{"compound": "BaGeO6Te", "space_group": "P312, #149", "method": "a fit to the RPA's screening (on r2SCAN's bands)", "screening wave vector [Å⁻¹]": 1.39}
{"compound": "Cd2HgMgSe4", "space_group": "I-42m, #121", "method": "a fit to the RPA's screening (on r2SCAN's bands)", "screening wave vector [Å⁻¹]": 1.15}
{"compound": "tetragonal cesium azide", "space_group": "I4/mcm, #140", "method": "a fit to the RPA's screening (on r2SCAN's bands)", "screening wave vector [Å⁻¹]": 1.27}
{"compound": "ordered Mg0.5Zn0.5Te", "space_group": "P-4m2, #115", "method": "a fit to the RPA's screening (on r2SCAN's bands)", "screening wave vector [Å⁻¹]": 1.13}